* zinc-blende GaAs (F-43m), Ga on As's site next to interstitial Li, in its lowest form at each charge: DFT (r2SCAN) relaxation volume ΔV_rel of the -1 charge state, Fermi energy at the valence band edge 10.9 Å^3, relaxation volume of the defect with charge -1, electron chemical potential at the CBM -6.9 Å^3, strain derivative of the defect formation energy, dE_f/dε, for biaxial tension in the (001) plane, q = -1, E_F at the VBM -56 meV/%, lowest slope of formation energy vs. tensile strain among defect orientations, uniaxial stress along [110], charge -1, Fermi level at the valence band maximum -33 meV/%, formation energy change per unit tensile strain under [110] uniaxial stress, highest value over orientations, q = -1, E_F at the valence band maximum -22 meV/%
* Si/Ti-terminated C54-TiSi2(131) with one Si atom 2.8 Å below the surface replaced by Zn, indexed with a < b < c: rev-vdW-DF2 (remark: this method missed its lab check on pure metals) substitutional formation energy E_form (Zn supplied by solid zinc, Si removed to solid silicon) 1.05 eV, impurity segregation energy, E(this site) − E(same site type 4.6 Å deep) -0.02 eV
* oxygen-doped silicon (Fd-3m) with a substitutional dopant concentration of 7.7×10²⁰ cm⁻³ (1.56 at.%), host at its undoped r2SCAN lattice constants, regularly spaced neutral dopants with local mm2 symmetry, without spin-orbit effects: HSE06 on r2SCAN geometries (remark: not checked against measurements) calculated average in-gap impurity band energy relative to the VBM 0.98 eV, calculated lower edge of the in-gap impurity band relative to the VBM 0.79 eV, calculated high-energy edge of the impurity band in the forbidden gap, measured from the top of the valence band 1.18 eV, in-gap impurity band filling 0.0 %, O character of the in-gap impurity band 2 %, weight of the in-gap impurity band on the neighbors of O 48 %
* monoclinic ZrO2, Nb-for-Zr substitution, spin state with total moment 0 μB for defect charge +1 and 1 μB for defect charge 0: HISS (remark: the host also self-traps holes; such values missed their lab check) FWHM at 0 K of the luminescence from hole capture by a centre of charge 0 0.61 eV
* alpha-quartz SiO2 (P3221), C on Si's site next to a vacancy of O, net spin 0 μB at charge 0 and 1 μB at charge -1, in a metastable form at charge -1: DFT (r2SCAN) (remark: one vibration describes it poorly; from an extrapolated curve; such barriers missed their lab check, and real ones can be far lower) height of the crossing point above the initial-state minimum in the configuration coordinate diagram, electron capture at q = 0 0.47 eV, Marcus barrier for conduction-band electron capture by the 0 charge state 0.35 eV, hole capture barrier from Marcus theory (initial charge state -1) 2.28 eV
* H/Ge(100)-(2×1) with H-Ge-Ge-H dimers, etch step (*Ge)2(*GeH)Ge• + CH3F(g) → (*Ge)2(*GeH)GeF + CH3(g) (the dangling bond taking F from CH3F), 1.28 nm² supercell: RPBE//r2SCAN+rVV10 (remark: not checked against measurements) reactant adsorption energy (negative if bound) 0.14 eV, ΣE(isolated products) − ΣE(isolated reactants) 0.17 eV, reaction energy ΔE_r (free reactants to adsorbed products, desorption excluded) 0.39 eV, energy required to desorb the volatile reaction product -0.21 eV
* gallium zinc oxide (amorphous, 1 Ga per 2 Zn), O atom (of a hydroxyl; neighbours Ga at 1.85 Å (which has 4 O), Zn at 2.00 Å (4 O), Zn at 2.32 Å (5 O); H at 1.002 Å; 1.0 Å from the defect) at interstitial H (charge +1; as a hydroxyl; nearest metals Zn at 2.2 Å, Ga at 2.5 Å, Zn at 2.5 Å, Zn at 2.9 Å and Ga at 3.0 Å), 1 eV broadening applied, energy calibrant: measured ZnO peak: LAK with a full core hole on r2SCAN geometries (remark: not checked against measurements; a learned potential made the glass) O K-edge XAS peak cross-section (1st of 2 peaks) 1.46 Mb, O K-edge XANES peak height (absolute cross section, 2nd of 2 peaks) 0.47 Mb
* RuO4 on an unsupported h-BN monolayer, molecularly adsorbed at 0.74 per nm²: rev-vdW-DF2//r2SCAN+rVV10 (remark: not checked against measurements) adsorption energy, defined as E(adsorbate/surface) − E(surface) − E(free adsorbate) -0.29 eV
* P42/nmc HfO2 with S replacing 6.25% of the anions, supercell of Hf32O60S4, σ_ij = 0 for all components: hybrid DFT (HSE06) (remark: not checked against measurements; the tetragonal cell is distorted, and is tetragonal only on average) mean optical dielectric constant 4.66
* the reaction Ir(cod)(Cp)* → Ir(Cp)* + cod* on Ir(211) precovered with 7.7 CO per nm², 1.82 nm² cell, cod: 1,5-cyclooctadiene: r2SCAN+rVV10//rev-vdW-DF2 (remark: the same calculation in rev-vdW-DF2 missed its lab check on clean surfaces' barriers; the barrier may be too high, as the path starts above the reactants' lowest state; no saddle was found on the path) energy of the highest point on the proposed path relative to the adsorbed reactant 5.97 eV, peak energy of the proposed reaction pathway with respect to the gaseous reactant 3.90 eV
* Si–Si bond scission by OH⁻ in water for the silicon model cluster Si(OH)3–Si(SiH3)3, associative pathway, 3 additional explicit waters, etchant concentration 1 mol/L: ωB97M-V/C-PCM//B3LYP-D4 (remark: this method missed its lab check) relative Gibbs energy of the pre-reactive complex (25 °C, separated reactants as zero) -18.0 kJ mol⁻¹, ΔG_TS1 referenced to the separate reactants (Si–O bond making and H transfer, T = 25 °C) 32.2 kJ mol⁻¹, G_rel of the 1st intermediate (adduct, T = 25 °C, referenced to separated reactants) 6.7 kJ mol⁻¹, free energy of intermediate 2, with the bond cleaved and a new group on the centre, relative to the isolated reactants at 25 °C -65.6 kJ mol⁻¹, TS3 free energy referenced to the free reactants (H transfer, 25 °C) -37.7 kJ mol⁻¹, G(product complex) − G(separated reactants) at 25 °C -99.0 kJ mol⁻¹
* initially clean W(110) surface with Cl at a coverage of 1.2 × 10¹⁴ cm⁻², recoil ejection of WCl from the surface, outward-normal kick to the whole WCl group incl. shared ligands, 10 W-W and 2 Cl-W bonds to the surface, W 1.91 Å below the highest atom, 0.85 nm² cell, 0 K, single trajectory at 11.95 eV recoil: r2SCAN molecular dynamics atomic-sphere magnetic moment of the WCl group at t = 175.95 fs 3.57 μ_B, atomic-sphere magnetic moment of the WCl group at t = 242.75 fs 3.88 μ_B, atomic-sphere magnetic moment of the WCl group at t = 349.92 fs 3.91 μ_B
* gas-phase protolysis WH2Cp2 + HN(CH3)2 → WH(N(CH3)2)Cp2 + H2: PW6B95-D3(BJ)//ωB97X-D3(BJ) (remark: the same calculation in ωB97M-V missed its lab check on transition metals' reaction enthalpies) ΔH_rxn at 298 K 35.9 kJ mol⁻¹
* m-HfO2, Ta-for-Hf substitution paired with a Ca-for-Hf substitution, charge -2, spin 1/2, about C1 symmetry, nucleus: Hf with 7 O at 2.05 to 2.24 Å, 3.41 Å from the atom with the most spin: DD-PBE0 on HSE06 geometries N↑ − N↓ in the atom's Voronoi cell 0.008 electrons
* amorphous Ga-Zn oxide (Ga:Zn = 5:1), O atom (bonded to 2 Ga and 1 Zn; 2.58 Å from the defect) at an O vacancy (charge +2; the missing O was bonded to 2 Ga and 1 Zn; nearest metals Ga at 1.8 Å, Zn at 2.4 Å, Ga at 2.5 Å, Ga at 3.2 Å and Ga at 3.5 Å): DFT (r2SCAN) (remark: not checked against measurements; a learned potential made the glass; without the cell's charged background, about 0.2 eV higher per unit of positive charge; with the core hole its sign may differ) initial-state contribution to the O 1s binding energy shift from the average over O atoms in the defect-free film 0.28 eV, defect-induced initial-state shift in the O 1s binding energy of the same atom 0.41 eV
* cubic BAs (F-43m), vanadium (V, which isn't a vacancy) on B's site: DD-RSH-CAM (remark: this method missed its lab check) highest stable charge q 1 e, minimum stable charge state -1 e
* otherwise H-terminated diamond(110), reaction CH3* → CH2* + H* (decomposition of an adsorbed fragment; the group's H moves to a surface C atom that is bonded to its site) at two bonded surface atoms (C-CH3 and bare C), 1.07 nm² surface cell: r2SCAN+rVV10 (remark: this method missed its lab check on barriers) E_a 1.70 eV, reverse activation energy 1.71 eV
* cristobalite-like GeSe2 (I-42d), Rh-for-Ge substitution: DD-RSH-CAM zero-phonon line (ZPL) for electron capture at q = 0 1.75 eV, relaxation energy E_rel (electron capture, initial charge 0) 0.35 eV, mean energy of the phonons coupled to electron capture by a center of charge 0 20 meV, Huang–Rhys factor S (lower bound, electron capture, q = 0) 17.9, classical activation energy for non-radiative electron capture by a centre of charge 0 1.38 eV, vertical emission energy for radiative electron capture by the 0 state 1.39 eV
* stepped Rh(211) with one top-plane Rh atom replaced by Mg: rev-vdW-DF2 (remark: this method missed its lab check on pure metals) substitutional formation energy E_form (Mg supplied by solid magnesium, Rh removed to solid rhodium) -1.86 eV, impurity segregation energy, E(this site) − E(same site type 4.5 Å deep) -1.27 eV
* gaseous BiH3, name: bismuth trihydride: G0W0@ωB97X-D3(BJ)//ωB97X-D3(BJ) vertical ionization energy from occupied level 1 (counted from the HOMO, degenerate levels as one) 10.0 eV
* interstitially incorporated Rh in amorphous ZrSiO4, net charge +2, mean of per-cell minimum-energy sites: DFT (r2SCAN) (remark: a learned potential made the glass) Bader charge of Rh 1.08 e, total magnetization 1 μ_B
* gaseous Cr(CO)5(PH3)⁻, doublet, in loosely held pieces, anion of: pentacarbonyl(phosphine)chromium: ωB97X-D3(BJ) shortest chromium–carbon distance 1.816 angstrom, d(Cr–P) 3.931 angstrom
* 2H-WS2 (P63/mmc) with Te on 1% of the S sites (3.7×10²⁰ cm⁻³), bulk layered crystal, periodic array of neutral dopants, at the undoped r2SCAN+rVV10 lattice, no spin-orbit coupling: LAK on r2SCAN+rVV10 geometries (remark: not checked against measurements) ΔE_V on doping (host-core aligned) 0.003 eV, Bloch spectral weight of the VB edge 100 %, percentage contribution of tellurium to the valence band maximum (VBM) 0.4 %, conduction-band shift ΔE_c relative to the undoped crystal, aligned at the host cores -0.013 eV, spectral weight P_Km(k) of the conduction band edge state 98 %, percentage contribution of tellurium to the conduction band minimum (CBM) 0.8 %
* a-InGaZnO4 at a surface coverage of 6.9 OH/nm², reaction O-H* + GaEt3 → O-GaEt2* + C2H6 (first ligand exchange), 1.16 nm² surface cell: r2SCAN+rVV10 (remark: one patch of a glass that a learned potential made) highest occupied orbital energy E_HOMO of the reacted slab (vacuum level at zero, any gaseous product desorbed) -5.86 eV, position of the reacted slab's lowest empty electronic state relative to E_vac after release of any product gas -4.11 eV, μ_after − μ_before for the surface in this step (per cell, outward component, without any gaseous product) -0.06 e Å